Calculated properties

compound & symmetry & system & theory & result \\
\hline
V6Ru7 & R-3m & +1.5% uniaxial strain along [0001] & PET-OMat-S (machine-learned potential) & energy relative to the unstrained cell 1.753 meV/atom; uniaxial stress, positive in tension 2.950 GPa \\
ordered Ba0.5Sr0.5ZrO3 & Amm2 & +2% biaxial (100) strain at constant perpendicular cell length & PBEsol & energy relative to the unstrained cell 11.93 meV/atom; mean in-plane stress, positive in tension 6.551 GPa \\
SiCl3 & R-3 & [1-100]–[11-20] shear strain: +1.5% & HSE06+D3 & energy relative to the unstrained cell 0.073 meV/atom; shear stress 0.050 GPa \\
Ba2HfOS3 & Immm & -0.5% equibiaxial strain in (001) & SevenNet-0 (machine-learned potential) & energy relative to the unstrained cell 0.692 meV/atom; mean in-plane stress, positive in tension -0.916 GPa \\
A15 Ti3Ir & Pm-3n & uniaxial strain ε = +2.25% along [110] & r2SCAN-L & energy relative to the unstrained cell -1.484 meV/atom; uniaxial stress, positive in tension 1.233 GPa \\
BiNS2F6 & Cmmm & [100]–[010] shear strain: +0.75% & r2SCAN+D3(BJ) & energy relative to the unstrained cell -0.002 meV/atom; shear stress 0.013 GPa \\
zinc-blende GaN & F-43m & +1.6% uniaxial strain along [110] & GFN1-xTB (tight binding) & energy relative to the unstrained cell 1.466 meV/atom; uniaxial stress, positive in tension 2.252 GPa \\
ZrNi4Sb & F-43m & -1.2% equibiaxial strain in (001) & PET-OMat-S (machine-learned potential) & energy relative to the unstrained cell 1.467 meV/atom; mean in-plane stress, positive in tension -1.397 GPa \\